DFT results

We ran DD-RSH-CAM on a Gd atom occupying a Sc lattice site in ordered Sc0.125Al0.875N (Cm, #8) (an ordered alloy) (remark: this charge state isn't settled) and found that its nearest-neighbor Gd-N distance (charge state +2) is 2.14 Å and its distance of the Gd atom from the lattice site, charge +2 is 0.15 Å.